DFT results

Cu3SbTe4 [I-42m]
functional: PET-OMat-S (machine-learned potential)
volume: 28.6 Å³ per atom

Pb4SnSe3Te2 [I4mm], -1% biaxial strain in the (001) plane
functional: HSE06
strain normal to the (001) plane: 0.384 %